First-principles data

When the reaction MoCp(CO)2(NO)* + O* → Mo(cyclo[CCHCHCHCH])(CO)2(NO)* + OH* on Mo(321) precovered with 10.8 O per nm² (supercell area of 1.67 nm²) is calculated with optB88-vdW//rev-vdW-DF2 (remark: the same calculation in rev-vdW-DF2 missed its lab check on clean surfaces' barriers; the clean surface's cell may differ in width), the difference in gas-referenced transition-state energy between the covered and clean surfaces (covered − clean) is 4.40 eV. When *CH3CH2I → *CH3CHI + *H on Ru(0001) predosed with iodine to 4.9 atoms nm⁻² (supercell area of 1.02 nm²) is calculated with RPBE//rev-vdW-DF2 (remark: the clean surface's value is doubtful), the difference in gas-referenced transition-state energy between the covered and clean surfaces (covered − clean) is 1.97 eV. When the reaction IrF6* + Si* → IrF5* + SiF* on Ir(211) precovered with 3.7 Si per nm² (supercell area of 1.09 nm²) is calculated with RPBE//rev-vdW-DF2 (remark: only an estimate, as no saddle converged; the clean surface's value is doubtful; it binds differently on the clean surface), the difference in gas-referenced transition-state energy between the covered and clean surfaces (covered − clean) is -0.14 eV. When the reaction H2* → 2 H* on Rh(211) precovered with 2.2 (EtCp) per nm² (1.78 nm² cell) is calculated with optB88-vdW//rev-vdW-DF2 (remark: the same calculation in rev-vdW-DF2 missed its lab check on clean surfaces' barriers; the layer rearranges into a higher form than its reference, and a lower one may exist; the search may have missed a lower arrangement of the layer; it binds differently on the clean surface; the clean surface's cell may differ in width), the difference in gas-referenced transition-state energy between the covered and clean surfaces (covered − clean) is 0.46 eV. We ran optB88-vdW//rev-vdW-DF2 on the reaction Ni(CO)4* → Ni(CO)3* + CO* on Ni/Si-terminated NiSi(111) precovered with 2.6 N(CH3)2 per nm² (1.16 nm² cell) (remark: the same calculation in rev-vdW-DF2 missed its lab check on clean surfaces' barriers; the layer rearranges into a higher form than its reference, and a lower one may exist; it binds differently on the clean surface; the clean surface's value is doubtful) and found that its difference in gas-referenced transition-state energy between the covered and clean surfaces (covered − clean) is 0.75 eV. We ran optB88-vdW//rev-vdW-DF2 on the elementary step Ni(CH2CHCH2)2(ads) → Ni(CH2CHCH2)(CH2CCH2)(ads) + H(ads) on Ni-terminated δ-Ni2Si(100) (cell axes b < a < c) at Ni precoverage of 22.9 nm⁻² (supercell area of 1.05 nm²) (remark: the same calculation in rev-vdW-DF2 missed its lab check on clean surfaces' barriers; the program warned about an electronic state; the clean surface was searched harder than the layer; only an estimate, as no saddle converged; it binds differently on the clean surface) and found that its difference in gas-referenced transition-state energy between the covered and clean surfaces (covered − clean) is -0.66 eV. We ran rev-vdW-DF2 on the reaction MoO2Br2* → MoO2Br* + Br* on Si-terminated Mo3Si(110) precovered with 11.8 O per nm² (1.35 nm² cell) (remark: this method missed its lab check on clean surfaces' barriers; the layer has a lower arrangement that the search missed; the saddle has no imaginary mode on a rigid slab; the surface itself rearranges; the layer rearranges into a higher form than its reference, and a lower one may exist) and found that its difference in gas-referenced transition-state energy between the covered and clean surfaces (covered − clean) is 1.07 eV. When the reaction H2* + Cl* → HCl* + H* on Si-terminated IrSi(011) (axes b < a < c) precovered with 8.9 Cl per nm² (supercell area of 1.57 nm²) is calculated with RPBE//rev-vdW-DF2 (remark: it binds differently on the clean surface), the difference in gas-referenced transition-state energy between the covered and clean surfaces (covered − clean) is 1.43 eV. We ran RPBE//rev-vdW-DF2 on the reaction Co(CH2CHCH2)(CO)3* → Co(CH2CHCH2)(CO)2* + CO* on Co/Si-terminated CoSi(100) precovered with 2.6 CH2CHCH2 per nm² (1.56 nm² cell) (remark: the barrier may be too high, as the path starts above the reactants' lowest state; the clean surface's value is doubtful) and found that its difference in gas-referenced transition-state energy between the covered and clean surfaces (covered − clean) is 2.00 eV. When the reaction AlI3* → AlI2* + I* on Al-terminated θ-CuAl2(001) precovered with 2.2 dmap per nm² (1.83 nm² cell, dmap: 1-dimethylamino-2-propoxide) is calculated with r2SCAN+rVV10//rev-vdW-DF2 (remark: the same calculation in rev-vdW-DF2 missed its lab check on clean surfaces' barriers; the surface itself rearranges; the clean surface's cell may differ in width; the clean surface's value is doubtful), the difference in gas-referenced transition-state energy between the covered and clean surfaces (covered − clean) is -0.10 eV. When the reaction SiHCl3* → SiCl3* + H* on Si-terminated MnP-type RhSi(011) (axes b < a < c) precovered with 12.6 Si per nm² (1.58 nm² cell) is calculated with RPBE//rev-vdW-DF2 (remark: the search may have missed a lower arrangement of the layer; it binds differently on the clean surface), the difference in gas-referenced transition-state energy between the covered and clean surfaces (covered − clean) is 0.37 eV.